Simulation summary

Task: estimate the HSE06 hybrid DFT result for a complex of a P substitutional on Si and a Ga substitutional on Si in quartz (silica) in P3221 (in its lowest form at each charge) (remark: the supercell may bias an open shell's anisotropy; not checked against measurements).
Answer: ΔE^f (q = +1, EF = Ev, hydrostatic, ΔV/V0 = -1.5%) -2 meV, ΔE^f (q = +1, EF = Ev, hydrostatic, ΔV/V0 = +1.5%) 6 meV, change in defect formation energy at -2% biaxial strain in the (001) plane for charge state +1, with the Fermi level at the VBM -10 meV, change in defect formation energy at +2% biaxial strain in the (001) plane for charge state +1, with the Fermi level at the VBM -4 meV, ΔE_form (-1% strain, uniaxial stress ∥ [100], q = +1, EF at VBM, most stable orientation) -30 meV and ΔE_form (+1% strain, uniaxial stress ∥ [100], q = +1, EF at VBM, most stable orientation) -23 meV